DFT results

## OZn (P6₃mc), aluminum on the zinc site at the (101̄0) inversion domain boundary (IDB*), charge +1
DFT-r2SCAN results
remark: not checked against measurements
ΔE_seg (site adjacent to the fault plane, nearest position, negative = segregation favored): 0.036 eV
minimum segregation energy among sites near the fault, negative if attractive: -0.116 eV

## rearranged configuration of clean monoclinic HfO₂(001) after F-for-O substitution (8.5 O nm⁻², 2 F per O), removal of one surface atom as HfF4(g), 1.05 nm² cell
rev-vdW-DF2//r²SCAN+rVV10 results
remark: not checked against measurements; a rebuilt layer, which a real surface needn't reach; an upper bound
E_removal (easiest site found, any ligands from the surface): 2.74 eV

## clean TiN(100), ordered monolayer of the alkyne C14H26 (R-C≡CH → RCC* + ½ H2, R = dodecyl), 3.74 molecules per nm², 1 per cell
optB88-vdW on rev-vdW-DF2 geometries results
remark: not checked against measurements
average reaction energy per adsorbate (uncoated surface and gas as reference, negative = favourable): -1.75 eV

## alpha-quartz SiO2 (P3221), B on Si's site next to F on O's site, charge 0, C1 symmetry
RPBE at r²SCAN's lattice results
average distance between the defect B atom and 3 neighboring O atoms: 1.381 Å
F–Si bond length at the defect: 1.598 Å